Formula; Symmetry; Case; Method; Remark; ⁵³Cr A-tensor principal component of smallest magnitude [MHz]; Intermediate-magnitude principal value of the ⁵³Cr hyperfine tensor [MHz]; Largest-magnitude principal value of the ⁵³Cr hyperfine tensor [MHz]; Core-polarization contribution to the ⁵³Cr isotropic hyperfine constant [MHz]
ordered Hf0.5Zr0.5O2; No. 7; Cr_{Hf}, polar orthorhombic phase, Hf and Zr in alternate (001) planes, charge -2, spin 2, about C1 symmetry, nucleus: Cr with 5 O at 2.05 to 2.28 Å, part of the defect and with the most spin; HSE; "transition-metal guests' couplings missed their lab check; the orbital term is left out, and may be large"; 13.7; 31.8; 32.5; 52.8